DFT results

According to r2SCAN, La2Cu5Zn12 (R-3m) has an absorption cross section per particle volume (C_abs/V) for a small sphere immersed in water, 400 to 700 nm of 19 μm²/μm³ and an absorption cross section per particle volume (C_abs/V) for a small sphere immersed in water, 700 to 1350 nm of 3.7 μm²/μm³.
At the r2SCAN level, MgZnAl2 (I4/mmm) shows an absorption cross section per particle volume (C_abs/V) for a small sphere immersed in water, 400 to 700 nm of 4.1 μm²/μm³ and an absorption cross section per particle volume (C_abs/V) for a small sphere immersed in water, 700 to 1350 nm of 1.8 μm²/μm³.
According to r2SCAN, VNi6Pt (P-6m2) has an absorption cross section per particle volume (C_abs/V) for a small sphere immersed in water, 400 to 700 nm of 11 μm²/μm³ and an absorption cross section per particle volume (C_abs/V) for a small sphere immersed in water, 700 to 1350 nm of 3.2 μm²/μm³.
At the r2SCAN level, IrPtZn2 (P4/mmm) shows an absorption cross section per particle volume (C_abs/V) for a small sphere immersed in water, 400 to 700 nm of 19 μm²/μm³ and an absorption cross section per particle volume (C_abs/V) for a small sphere immersed in water, 700 to 1350 nm of 5.3 μm²/μm³.
At the r2SCAN level, SrY4S6 (Cmcm) shows an absorption cross section per particle volume (C_abs/V) for a small sphere immersed in water, 400 to 700 nm of 7.7 μm²/μm³ and an absorption cross section per particle volume (C_abs/V) for a small sphere immersed in water, 700 to 1350 nm of 23 μm²/μm³.
According to r2SCAN, Sr2Rh2Sn (Fdd2) has an absorption cross section per particle volume (C_abs/V) for a small sphere immersed in water, 400 to 700 nm of 20 μm²/μm³ and an absorption cross section per particle volume (C_abs/V) for a small sphere immersed in water, 700 to 1350 nm of 6.2 μm²/μm³.
According to r2SCAN, Zr8O3N (C2/m) has an absorption cross section per particle volume (C_abs/V) for a small sphere immersed in water, 400 to 700 nm of 17 μm²/μm³ and an absorption cross section per particle volume (C_abs/V) for a small sphere immersed in water, 700 to 1350 nm of 4.9 μm²/μm³.
At the r2SCAN level, AgZn6Al5 (C2/m) shows an absorption cross section per particle volume (C_abs/V) for a small sphere immersed in water, 400 to 700 nm of 6.3 μm²/μm³ and an absorption cross section per particle volume (C_abs/V) for a small sphere immersed in water, 700 to 1350 nm of 0.95 μm²/μm³.
According to r2SCAN, AgZnAl (P3m1) has an absorption cross section per particle volume (C_abs/V) for a small sphere immersed in water, 400 to 700 nm of 7.5 μm²/μm³ and an absorption cross section per particle volume (C_abs/V) for a small sphere immersed in water, 700 to 1350 nm of 2.1 μm²/μm³.
According to r²SCAN+rVV10, Sc3Sb2Te (P63/mmc) has an absorption cross section per particle volume (C_abs/V) for a small sphere immersed in water, 400 to 700 nm of 12 μm²/μm³ and an absorption cross section per particle volume (C_abs/V) for a small sphere immersed in water, 700 to 1350 nm of 8.0 μm²/μm³.
According to r2SCAN, ZrRhGe (Pnma) has an absorption cross section per particle volume (C_abs/V) for a small sphere immersed in water, 400 to 700 nm of 12 μm²/μm³ and an absorption cross section per particle volume (C_abs/V) for a small sphere immersed in water, 700 to 1350 nm of 4.0 μm²/μm³.
At the r2SCAN level, CaAuZn3 (Cmcm) shows an absorption cross section per particle volume (C_abs/V) for a small sphere immersed in water, 400 to 700 nm of 22 μm²/μm³ and an absorption cross section per particle volume (C_abs/V) for a small sphere immersed in water, 700 to 1350 nm of 3.1 μm²/μm³.